Calculated properties

Cr₃GaC [No. 63], neutral vacant gallium site (Va_Ga), cell size N_atoms = 30 by optPBE-vdW (remark: doubtful) -> spin polarisation near the Fermi level 5.82 %, M_tot per cell 3.34 μB, largest atomic spin magnetic moment 1.122 μB
Mo₄Ni₃ [No. 65], molybdenum-site manganese (Mn_Mo) (15-fold site), substitution level 1/16 by HSE06 hybrid DFT -> spin polarisation near the Fermi level 10.48 %, M_tot per cell 13.3 μB, largest atomic spin magnetic moment 4.154 μB
Co4NiCu2 [R3m], (11-20) surface, 4.9 Å film by r²SCAN+rVV10 (remark: doubtful) -> spin polarisation near the Fermi level -51.71 %
hcp Ni [P63/mmc], (11-20) surface, 3.7 Å film by DFT (PBEsol) -> spin polarisation near the Fermi level -78.62 %, largest atomic spin magnetic moment 0.834 μB
Ce2NiGa10 [I4/mmm], neutral Ga interstitial, 26-atom cell by DFT (PBEsol) (remark: doubtful) -> spin polarisation near the Fermi level 41.70 %, M_tot per cell 2.408 μB
Pt₃Ni (110) surface [No. 47], film 4.4 angstroms in thickness by HSE12 (remark: doubtful) -> spin polarisation near the Fermi level -26.63 %
L21 TiCo₂Sn (110) surface, film 8.5 angstroms in thickness by DFT (PBEsol) (remark: doubtful) -> spin polarisation near the Fermi level 4.98 %
L12 VPd₃, palladium-site germanium (Ge_Pd), substitution level 1/24 by HISS -> spin polarisation near the Fermi level 18.20 %, largest atomic spin magnetic moment 2.077 μB
Fe2NiAs [I4/mmm], (100) surface, 7.0 Å film by DFT-LDA (remark: doubtful) -> spin polarisation near the Fermi level -33.89 %
OsO₂Cl₂, chlorine-site fluorine (F_Cl) in a sheet, substitution level 1/8 by r2SCAN meta-GGA -> spin polarisation near the Fermi level -13.77 %
Fe₂Ga₂S₅, iron-site aluminum (Al_Fe) in a sheet, substitution level 1/8 by r2SCAN meta-GGA (remark: not the ground state) -> spin polarisation near the Fermi level -93.43 %, M_tot per cell 27 μB, largest atomic spin magnetic moment 3.476 μB
VPt14Ni [P4/mmm], neutral Pt vacancy (site 4 of 5), 32-atom cell by r2SCAN meta-GGA -> spin polarisation near the Fermi level -9.00 %, largest atomic spin magnetic moment 1.079 μB
YVOSe₂ [No. 12] by r2SCAN meta-GGA -> spin polarisation near the Fermi level 90.21 %, largest atomic spin magnetic moment 1.944 μB
YMn₂Si₂ (100) surface [No. 139], film 3.8 angstroms in thickness by DFT (PBEsol) (remark: doubtful) -> spin polarisation near the Fermi level -27.64 %
CrSnO₂ [No. 194] by DFT (PBEsol) -> spin polarisation near the Fermi level 45.84 %, largest atomic spin magnetic moment 2.550 μB
neptunium monotelluride (110) surface [No. 225], film 10.8 angstroms in thickness by DFT-LDA -> spin polarisation near the Fermi level 91.13 %, largest atomic spin magnetic moment 3.989 μB
Ba3SrPt [R-3m], Eu substituting for Sr, 1 in 7 by DFT (PBEsol) -> spin polarisation near the Fermi level 9.10 %, M_tot per cell 7.456 μB, largest atomic spin magnetic moment 7.224 μB
CoCu3 [C2/m], (010) surface, 4.9 Å film by HISS (remark: doubtful) -> spin polarisation near the Fermi level 1.27 %
ScHfMn4 [F-43m], V substituting for Mn, 1 in 16 by DFT (PBEsol) (remark: doubtful: the average over energy may be far from the value at the Fermi level itself, and can even change the other way) -> spin polarisation near the Fermi level 18.26 %
rhombohedral LaNiO₃, nickel-site silicon (Si_Ni), substitution level 1/8 by r2SCAN meta-GGA (remark: doubtful) -> spin polarisation near the Fermi level 64.42 %
PtNi4Cu4 [I4/mmm], (100) surface, 3.8 Å film by HSE06 hybrid DFT (remark: doubtful) -> spin polarisation near the Fermi level -14.19 %
tetragonal Heusler FeRh₂Sn (100) surface, film 8.2 angstroms in thickness by r2SCAN meta-GGA (remark: doubtful) -> spin polarisation near the Fermi level -42.60 %
Co₂NiCu₃ [No. 156], copper-site iron (Fe_Cu) (site 1 of 6), 16.7% Fe-doped by r2SCAN meta-GGA (remark: doubtful) -> spin polarisation near the Fermi level -58.15 %, M_tot per cell 11.31 μB
Fe₁₁Si₅ [No. 221], silicon-site antimony (Sb_Si) (site 2 of 3), substitution level 1/10 by optB86b-vdW (remark: doubtful: the average over energy may be far from the value at the Fermi level itself, and can even change the other way) -> spin polarisation near the Fermi level 31.43 %
orthorhombic MnNiGe (010) surface, film 7.3 angstroms in thickness by DFT (PBEsol) -> spin polarisation near the Fermi level -27.50 %, largest atomic spin magnetic moment 3.433 μB
Sc₆IrCo₅ (010) surface [No. 65], film 19.7 angstroms in thickness by r²SCAN+rVV10 (remark: doubtful) -> spin polarisation near the Fermi level -9.82 %
Ir₂Co₅ (001) surface [No. 12], film 11.2 angstroms in thickness by DFT (PBEsol) -> spin polarisation near the Fermi level -10.29 %, largest atomic spin magnetic moment 1.682 μB
PuO2 [Fm-3m], neutral O vacancy, 24-atom cell by r2SCAN meta-GGA (remark: doubtful) -> spin polarisation near the Fermi level 99.99 %
Ta₂Nb₂CrN₅ (110) surface [No. 107], film 6.5 angstroms in thickness by r²SCAN+rVV10 (remark: not the ground state) -> spin polarisation near the Fermi level 1.35 %, largest atomic spin magnetic moment 3.009 μB
Sc₂Co₃Si (101̄0) surface [No. 194], film 4.3 angstroms in thickness by DFT (PBEsol) (remark: doubtful) -> spin polarisation near the Fermi level -34.28 %
Ag5Cu3 [C2/m], Mn substituting for Cu (12-fold site), 1 in 9 by HSE06 hybrid DFT -> spin polarisation near the Fermi level -5.28 %, M_tot per cell 4.736 μB, largest atomic spin magnetic moment 4.433 μB
CuFe₂S₃ [No. 62], sulfur-site chlorine (Cl_S) (next to 2 Cu and 2 Fe), substitution level 1/12 by optB88-vdW -> spin polarisation near the Fermi level -0.86 %, M_tot per cell 0.530 μB, largest atomic spin magnetic moment 0.086 μB